1. La2ScTe [R-3m, No. 166]: SevenNet-l3i5 (machine-learned potential) modulus of rigidity (Hill average) 13.31 GPa, VRH-averaged elastic modulus E 35.48 GPa, C11 46.27 GPa, C12 20.16 GPa, C13 33.28 GPa, C33 70.90 GPa
2. K4NiPdSe4 [C2/m, No. 12]: MACE-MPA-0 (machine-learned potential) modulus of rigidity (Hill average) 12.85 GPa, VRH-averaged elastic modulus E 32.95 GPa, Poisson's ratio (Voigt–Reuss–Hill average) 0.282, longitudinal sound speed in the polycrystalline material 3.318 km s⁻¹, S-wave velocity of the polycrystalline material 1.828 km s⁻¹, Debye temperature from elastic wave velocities 200.9 K
3. SrPdPb3 [I4mm, No. 107]: PET-OMat-S (machine-learned potential) modulus of rigidity (Hill average) 6.24 GPa, VRH-averaged elastic modulus E 17.86 GPa, C11 55.44 GPa, C12 35.78 GPa, C13 37.09 GPa, C33 56.66 GPa
4. Sr3TiGeO7 [I4mm, No. 107]: MACE-MPA-0+D3(BJ) (machine-learned potential) modulus of rigidity (Hill average) 87.79 GPa, VRH-averaged elastic modulus E 218.9 GPa, C11 259.5 GPa, C12 76.03 GPa, C13 90.88 GPa, C33 261.5 GPa
5. IrAuF6 [R-3, No. 148]: DFT (PBEsol) modulus of rigidity (Hill average) 3.29 GPa, VRH-averaged elastic modulus E 9.46 GPa, C11 32.15 GPa, C12 20.10 GPa, C13 23.03 GPa, C33 42.99 GPa
6. CsRbPdC2 [P3m1, No. 156]: PET-OMat-S (machine-learned potential) modulus of rigidity (Hill average) 12.03 GPa, VRH-averaged elastic modulus E 31.83 GPa, C11 32.27 GPa, C12 17.87 GPa, C13 7.23 GPa, C33 199.3 GPa
7. CePtSi [P63/mmc]: SevenNet-0 (machine-learned potential) modulus of rigidity (Hill average) 22.07 GPa, VRH-averaged elastic modulus E 62.05 GPa, C11 172.1 GPa, C12 138.1 GPa, C13 84.12 GPa, C33 107.7 GPa
8. Zr4Co4AlIn [C2/m, No. 12]: MACE-MPA-0 (machine-learned potential) modulus of rigidity (Hill average) 37.02 GPa, VRH-averaged elastic modulus E 101.6 GPa, Poisson's ratio (Voigt–Reuss–Hill average) 0.372, longitudinal sound speed in the polycrystalline material 4.947 km s⁻¹, S-wave velocity of the polycrystalline material 2.236 km s⁻¹, Debye temperature from elastic wave velocities 294.0 K